{"formula": "argutite (germanium(IV) oxide)", "case": "vanadium dopant on a germanium site, total magnetic moment 1 μB for q = 0 and 2 μB for q = -1", "xc": "DFT-HSE06", "remark": "such barriers missed their lab check, and real ones can be far lower", "classical electron-capture energy barrier from the crossing of the configuration-coordinate curves, initial charge 0 [eV]": 0.01, "activation barrier for capture of an electron at charge 0, Marcus model [eV]": 0.01, "height of the crossing point above the initial-state minimum in the configuration coordinate diagram, hole capture at q = -1 [eV]": 0.93, "Marcus-theory energy barrier to hole capture, initial charge -1 [eV]": 0.90}
{"formula": "a-In–Ga–Zn–O with cation ratio In:Ga:Zn = 1:1:4", "case": "O atom (neighbours Ga at 1.82 Å (which has 4 O), Zn at 1.90 Å (3 O), Zn at 1.95 Å (4 O); 3.13 Å from the defect) at an O vacancy (charge 0; the missing O was bonded to 3 Zn; nearest metals Zn at 1.6 Å, Zn at 1.7 Å, Zn at 2.1 Å, Zn at 3.0 Å and Zn at 3.0 Å), 1 eV broadening, energies calibrated against the measured ZnO peak", "xc": "r²SCAN with half a core hole", "remark": "such values missed their lab check; a learned potential made the glass", "oxygen K-edge photoabsorption onset (defined by σ reaching 0.25 Mb) [eV]": 531.46, "absorption-weighted mean photon energy ⟨E⟩ at the O K edge from 528 to 548 eV [eV]": 538.94, "energy position of peak 1 of 3 in the O K-edge X-ray absorption near-edge structure [eV]": 536.8, "position of the 2nd of 3 oxygen K-edge absorption peaks [eV]": 539.5, "O K-edge absorption peak energy (3rd of 3 peaks) [eV]": 542.3}
{"formula": "amorphous InGaZnO4 with 6.9 OH/nm²", "case": "band of the Ga-O stretch of OH bonded to Ga (one mode per cell) at the reacting site before the step O-SnMe3* + H2O → O-SnMe2(OH)* + CH4 (earlier: SnMe4 binds at O-H and loses Me as CH4), slab model with a cell area of 1.2 nm²", "xc": "rev-vdW-DF2", "remark": "such values missed their lab check in r2SCAN+rVV10; one small patch, and a learned potential made the glass", "vibrational frequency in the harmonic approximation [cm-1]": 581}
{"formula": "m-hafnium(IV) oxide", "case": "tellurium dopant on an oxygen site, charge +2, on the O site with 3 Hf at 2.04 to 2.14 Å, atom: Hf with 6 O at 2.02 to 2.44 Å and 1 Te at 2.60 Å, 2.5 Å from the defect", "xc": "HSE06 ΔSCF on r²SCAN geometries", "remark": "such values missed their lab check, which had only other elements; the frozen core may make Hf's shifts 10 to 20% too large", "Hf 4f BE shift vs. pristine crystal [eV]": 0.09}
{"formula": "perovskite SrTiO3 with 6 Sr replaced by Ca and 6 Ti by Hf in a supercell of 8 formula units", "case": "one SQS supercell relaxed to zero stress, P1 symmetry", "xc": "DFT (LDA)", "remark": "not checked against measurements", "theoretical bandgap energy [eV]": 3.16}
{"formula": "beta-Si3N4", "sg": "P63/m", "case": "Zr on Si's site, neutral", "xc": "r²SCAN + T-matrix", "remark": "not checked against measurements; this method makes the pure crystal's conductivity far too high", "first (lowest) phonon-scattering resonance frequency, from phase shifts, whether sharp or broad [THz]": 4.0}
{"formula": "layered hexagonal (held flat) AlN with Zn on 16.7% of the cation sites and Zr on 16.7% of the cation sites", "case": "clamped to the wurtzite phase's (0001) plane at -2% biaxial strain, one quasi-random Al32Zn8Zr8N48 cell", "xc": "r²SCAN+rVV10", "remark": "not checked against measurements", "cell parameter a [Å]": 3.156, "c-axis lattice parameter [Å]": 4.808}
{"formula": "hexagonal lanthanum sesquioxide", "sg": "P-3m1, #164", "case": "missing oxygen atom paired with a hafnium dopant on a lanthanum site, charge -3, spin 1, on the O site with 4 La at a mean 2.39 Å, about Cs symmetry", "xc": "DFT-HSE06", "remark": "the ground state is unsure", "sum of Hf atomic spin populations [electrons]": 0.10, "sum of La atomic spin populations [electrons]": 1.32, "sum of O atomic spin populations [electrons]": 0.58}
{"formula": "the reaction Ni(CO)4* → Ni(CO)3* + CO* on Al-terminated Ni2Al3(10-11)", "xc": "harmonic transition-state theory on r²SCAN+rVV10//rev-vdW-DF2", "remark": "the same calculation in rev-vdW-DF2 missed its lab check on barriers; a bond is so stretched that an adsorbate may be little more than its pieces", "log10(k_rev/s⁻¹) at 300 °C, per site at unit coverages": 2.6}
{"formula": "hydroxylated wurtzite ZnO(0001) (5.6 bridging OH/nm²)", "case": "surface O atom (bonded to 2 H and Zn; donating 3 H bonds to O; 0.5 Å above the adsorbate-free surface's top heavy atom) beside reacted H2O2 (split into HO2 (on Zn) and H (on O)), surface coverage 0.92 nm⁻²", "xc": "r²SCAN ΔSCF on r²SCAN+rVV10 geometries", "remark": "the slab has an unscreened polarization field; the slab's own field lowers the top's lines by roughly 0.2 eV against the substrate's; other products may be lower", "O 1s binding energy (referenced to the vacuum level of the adsorbate-free surface, calibrated to one measured line) [eV]": 535.97, "oxygen 1s core-electron binding energy shift (ΔCEBE) from the same level in the substrate [eV]": 2.69, "O 1s XPS shift due to initial-state effects, measured from the substrate's own peak [eV]": 0.89}
{"formula": "zinc-blende cadmium(II) telluride", "sg": "F-43m, #216", "case": "gadolinium dopant on a cadmium site", "xc": "r²SCAN+rVV10 with HSE06 band edges + a hydrogenic model with r²SCAN's band mass", "remark": "spin-orbit coupling matters here, and is left out; this method missed its lab check; 4f levels left out", "(+1/0) CTL above the VBM [eV]": 1.56, "(+1/0) CTL below the CBM [eV]": 0.01}
{"formula": "the gas-phase dissociative ionization e⁻ + Ag(MeCp) → Ag⁺ + MeCp + 2 e⁻", "xc": "CCSD(T)//ωB97X-D3(BJ)", "remark": "not checked against measurements", "0 K thermochemical threshold energy [eV]": 9.06}
{"formula": "amorphous In-Ga-Zn oxide (In:Ga:Zn = 3:2:1)", "case": "O atom (of a hydroxyl; neighbours In at 2.15 Å (which has 6 O), In at 2.19 Å (5 O), Zn at 2.42 Å (5 O); H at 0.985 Å; 0.98 Å from the defect) at interstitial H (charge +1; as a hydroxyl; nearest metals In at 2.4 Å, In at 2.6 Å, Ga at 2.6 Å, Ga at 2.6 Å and Zn at 2.7 Å)", "xc": "LAK with a full core hole on r²SCAN geometries", "remark": "such values missed their lab check; a learned potential made the glass", "O K-edge absorption onset shift relative to the same atom without the defect [eV]": 1.66, "O K-edge XAS centroid shift vs. the same atom in the defect-free structure [eV]": 0.59}
{"formula": "amorphous SiO2 with 2.1 OSiMe3 and 2.1 OH per nm²", "case": "etch step (*O)3Si(OH) + HF(g) + H2O(g) → (*O)3SiF + H2O(g) + H2O(g) (HF replacing OH, with H2O as the proton's relay), at the Si that starts bonded to O at 1.60, O at 1.61, O at 1.62 and O at 1.65 Å, whose 1.62 Å bond breaks, 1.45 nm² cell", "xc": "r²SCAN+rVV10", "remark": "not checked against measurements; one patch of a glass that a learned potential made; one site of one small amorphous model", "combined adsorption energy E_ads of both molecules in the pre-reaction complex (negative if favourable) [eV]": -1.22, "overall reaction energy (isolated reactants to isolated products) [eV]": -0.11, "energy of the separated products relative to the separated reactants for the best site found [eV]": -0.20, "energy change on forming the adsorbed products from the separated reactants [eV]": -1.32, "desorption energy E_des of both gas-phase products [eV]": 1.21}
{"formula": "zb-Zn0.67Mg0.33O:Al with Al on 4.17% of cation sites and compensating cation vacancies on 2.08%", "case": "fully relaxed, single Zn29Mg16Al2O48 SQS", "xc": "HSE06 on r²SCAN+rVV10 geometries", "remark": "not checked against measurements", "valence band offset relative to the wurtzite phase (anion-aligned) [eV]": -0.12, "conduction band edge position relative to the wurtzite conduction band edge, aligned at the anions [eV]": -0.13}
{"formula": "HfZrO4", "sg": "Pc", "case": "Al on Zr's site next to Ti on Hf's site, polar orthorhombic phase, Hf and Zr in alternate (001) planes, charge 0, spin 1/2, about C1 symmetry, nucleus: Al with 6 O at 1.92 to 1.98 Å, part of the defect, 1.97 Å from the atom with the most spin", "xc": "DD-PBE0 on HSE06 geometries", "remark": "a lower, rearranged state exists", "quadrupole coupling constant C_Q(²⁷Al) [MHz]": 3.36, "net unpaired spin inside the atomic Voronoi polyhedron [electrons]": -0.008}